DFT results

We ran rev-vdW-DF2 on solid Mg(thd)2(en) (molecular crystal, P1̄, Z = 4 (primitive cell), ordered model of the disordered structure) and found that its density is 1.096 g/cm³.